Calculations on hexagonal AuSn(10-10) covered by TiSi2(001) [Cmcm] with r2SCAN+rVV10 yield a work of separation W_sep of 1.71 J/m2, a shortest nearest-neighbor distance across the interface of 2.38 Å and a ΔΦ (TiSi2 relative to AuSn) of 0.22 eV. Calculations on the crystalline NbN–amorphous HfO2 interface, with 2 O/nm² at the interface with r2SCAN with HSE06 band edges (remark: a learned potential made the glass; doubtful) yield a hole injection barrier of 3.449 eV. With a dielectric-dependent hybrid with spin–orbit coupling, we obtain for the NaNbO3–BaTiO3 heterointerface, (001) orientation, at the in-plane lattice constant of KTaO3 (remark: this method failed a lab check: barrier for electrons) an electron barrier from NaNbO3 into BaTiO3 of 0.125 eV. Calculations on the TiO2(112) [I41/amd]/cubic GaAs(110) heterojunction with r2SCAN+rVV10 with HSE06 band edges yield a hole barrier from TiO2 into GaAs of -3.42 eV and an electron barrier from GaAs into TiO2 of -1.13 eV.